Computed values

formula; system; method; remark; top zone-centre optical mode [cm-1]
1T-TaSe2; (0001) plane strained biaxially by -3%; r²SCAN+rVV10; without LO-TO splitting; 280